At the DD-r2SCANH with spin-orbit coupling level, LiBa<sub>3</sub>Ta<sub>2</sub>O<sub>5</sub>(BO<sub>3</sub>)<sub>2</sub>F (No. 38) shows a calculated VBM–CBM gap of 5.96 eV. At the DFT (r2SCAN) level, Rb<sub>3</sub>Zn<sub>4</sub>As<sub>4</sub>I (No. 123) shows a r2SCAN resistivity of a square wire of width 8 nm at room temperature of 35.5 uOhm cm. At the DFT (r2SCAN) level, CaLaAgSe<sub>2</sub>S(132) (No. 63) shows an E<sub>surf</sub> of 0.63 J/m². According to DFT (r2SCAN), PbSnO<sub>4</sub> (No. 65) (carriers: electrons, per-atom: 0.05) has a r2SCAN-calculated critical temperature for superconductivity at an electron doping level of 0.05 per atom of 0.0 K, a r2SCAN superconducting transition temperature from anisotropic theory with 0.05 added electrons per atom of 0.0 K, an electron-phonon coupling strength calculated with r2SCAN for 0.05 added electrons per atom of 0.21 and a r2SCAN logarithmically averaged phonon energy ħω_log with 0.05 added electrons per atom of 42.8 meV. At the perturbation theory (r2SCAN) level, SiAsTe<sub>3</sub> (No. 148) (temperature: 600, bands: hse06, carriers: holes, doping: 19) shows an ion-clamped dielectric constant passed to AMSET of 18.1. According to DFT (r2SCAN), CaCdF<sub>4</sub> (No. 141) (remark: without LO-TO splitting) has a maximum zone-center phonon frequency (no LO-TO splitting) of 401 cm⁻¹. At the DFT (r2SCAN) level, Hf<sub>4</sub>Si<sub>3</sub>AsTe<sub>4</sub> (No. 25) shows a B<sub>0</sub> of 40 GPa. At the hybrid DFT (HSE06) level, CuGaSi<sub>2</sub>P<sub>4</sub> (No. 82) shows a calculated VBM–CBM gap of 1.63 eV.